DFT results

At the PBEsol on HSE06 geometries level, a Ga vacancy with added 2 H (charge +2; spin moment 1 μB; 2.3 Å into the amorphous InGa3Zn2O8 from the interface; nearest its centre are In at 1.5 Å, O at 1.7 Å and O at 1.9 Å) in a stack of amorphous HfO2 on an amorphous InGa3Zn2O8 substrate (remark: atoms' shifts narrowly missed their lab check; one small model of the interface; includes a wider rearrangement of the stack; an unsure alignment; atoms move off their sites; the passivant doesn't stay bonded at the defect) shows an initial-state shift in the 2p binding energy of one gallium atom caused by the defect centered 5.7 Å away of -0.13 eV and an initial-state shift in the 1s binding energy of one oxygen atom caused by the defect centered 5.9 Å away of 0.25 eV.